{"formula": "Ti2Nb3Ru5(100) surface", "sg": "C2/m", "case": "19.4 Å film", "xc": "hybrid DFT (HSE06)", "mean density of states in a window of roughly ±0.2 eV centred on EF [states/eV per atom]": 0.478}
{"formula": "Ti4TaRu3Cu2(11-20) surface", "sg": "R3m", "case": "4.3 Å film", "xc": "DFT (PBEsol)", "mean density of states in a window of roughly ±0.2 eV centred on EF [states/eV per atom]": 1.103}
{"formula": "Zr2TiSe6", "sg": "P-31m", "xc": "rev-vdW-DF2", "mean density of states in a window of roughly ±0.2 eV centred on EF [states/eV per atom]": 0.122}
{"formula": "TiTaIr2", "sg": "P4/mmm", "case": "(110) surface, 6.1 Å film", "xc": "HISS", "mean density of states in a window of roughly ±0.2 eV centred on EF [states/eV per atom]": 0.638}
{"formula": "ZrTiSi(100) surface", "sg": "P4/nmm", "case": "3.8 Å film", "xc": "DFT (PBEsol)", "mean density of states in a window of roughly ±0.2 eV centred on EF [states/eV per atom]": 1.534}
{"formula": "LaTe2S", "sg": "Cmcm", "case": "sheet, 1 layer", "xc": "r2SCAN+D3(BJ)", "mean density of states in a window of roughly ±0.2 eV centred on EF [states/eV per atom]": 0.158}
{"formula": "NbPd(110) surface", "sg": "P4/mmm", "case": "5.9 Å film", "xc": "TASK", "mean density of states in a window of roughly ±0.2 eV centred on EF [states/eV per atom]": 0.746}
{"formula": "Y2IrGa3(10-10) surface", "sg": "P63/mmc", "case": "14.1 Å film", "xc": "DFT (r2SCAN)", "mean density of states in a window of roughly ±0.2 eV centred on EF [states/eV per atom]": 0.418}